First-principles data

| Formula | Symmetry | Method | Mean bond length between the Al site and its 3 nearest neighbours [Å] |
|---|---|---|---|
| BaBiAlS4 | C2/m | DFT-r2SCAN | 2.219 |
| Y2Co2CAl2 | C2/m | DFT-PBEsol | 2.347 |
| Al4Au2Sc3 | No. 12 | DFT-r2SCAN | 2.576 |
| Al2Zn2N2SO | No. 6 | DFT-PBEsol | 1.865 |